First-principles data

compound; space group; theory; plasma frequency [eV]; rms Fermi velocity [×10⁵ m/s]; resistivity times mean free path [×10⁻¹⁶ Ω m²]; lowest plasma frequency [eV]; highest plasma frequency [eV]; resistivity times mean free path along best axis [×10⁻¹⁶ Ω m²]
Sc2V2Ge2N; I4/mmm; DFT-r2SCAN; 2.09; 2.21; 26.7; 1.38; 2.37; 21.3
Ca2Pt3CuGe4; P-4m2, No. 115; DFT-r2SCAN; 4.79; 6.33; 14.1; 2.75; 5.53; 10.5
Rh3Zn5; Cmmm, No. 65; DFT-r2SCAN; 4.08; 5.86; 20.1; 3.54; 4.81; 16.2
Sc2MgHf; P4/mmm; DFT-r2SCAN; 2.95; 3.05; 18.4; 1.56; 3.44; 13.3